DFT results

La₂OsO₅ (space group I4/m, No. 87) | HSE | max abs(m) in Os atomic spheres: 0.66 μ_B
Mg₁₄MnTiO₁₆ (space group Pmmm, No. 47) | HSE | max abs(m) in Mn atomic spheres: 4.15 μ_B | max abs(m) in Ti atomic spheres: 1.27 μ_B